At the r2SCAN+D4 level, AgIO3 in Pbca (orbitals: Ag I O) shows an O p contribution to the monolayer valence band maximum of 47 %, a proportion of silver s states at the bottom of the conduction band of a free-standing single layer of 29 %, a contribution of silver d orbitals to the bottom of the conduction band of an isolated single layer of 5 %, a proportion of iodine s states at the bottom of the conduction band of a free-standing single layer of 0.0 %, an I p contribution to the monolayer conduction band minimum of 29 % and a proportion of oxygen s states at the bottom of the conduction band of a free-standing single layer of 14 %.